Calculated properties

GGA-PBEsol run on Y4PbGe7 [Cm] finished: K0 = 74 GPa
rev-vdW-DF2 run on HgSiAsH [P3m1] finished: K0 = 19 GPa